Simulation summary

At the HSE06@PBE level, wurtzite SiGe (space group P63mc) shows a calculated smallest direct gap of 1.073 eV.